Calculated properties

Crystal & Symmetry & Case & Method & Remark & Result \\
\hline
ZrMoCSn & Pmm2 & - & GGA-PBEsol & - & density ρ 7.085 g cm⁻³; avg. NN distance r$_{NN}$ 2.244 Å; unit-cell parameter a 3.095 Å; b-axis length 3.118 Å; c-axis length 7.720 Å; average distance from the Zr site to its 4 nearest neighbors 2.905 Å \\
SnSrFeBiO$_{6}$ & F$\bar{4}$3m & - & GGA-PBEsol & not the ground state & density ρ 7.076 g cm⁻³; avg. NN distance r$_{NN}$ 2.093 Å; unit-cell parameter a 8.105 Å; average distance from the Sn site to its 12 nearest neighbors 2.871 Å \\
Pt$_{3}$Fe$_{5}$ & P4mm & at 12 GPa & GGA-PBEsol & - & density ρ 14.82 g cm⁻³; avg. NN distance r$_{NN}$ 2.474 Å; average distance from the Pt site to its 12 nearest neighbors 2.672 Å \\
C$_{2}$Si & Imm2 & - & r²SCAN & - & density ρ 3.293 g cm⁻³; avg. NN distance r$_{NN}$ 1.688 Å; unit-cell parameter a 2.901 Å; b-axis length 8.724 Å; c-axis length 4.152 Å; average distance from the C site to its 4 nearest neighbors 1.753 Å \\